{"compound": "amorphous InGaZnO4 (cooled at 270 K/ps)", "system": "Zn atom (bonded to 5 O; 3.72 Å from the defect) at an O vacancy holding one H (charge -1; as H on metal; the missing O was bonded to 2 In and 1 Ga; nearest metals In at 1.8 Å, Ga at 2.1 Å, In at 2.4 Å, In at 3.5 Å and Ga at 3.5 Å)", "method": "r²SCAN", "remark": "such values missed their lab check; a learned potential made the glass; it may ionize in a larger cell; metals trap two of the electrons, and in HSE06 such forms are almost never as stable as charge +1", "C_Q(⁶⁷Zn) [MHz]": 16.1, "η (EFG)": 0.62}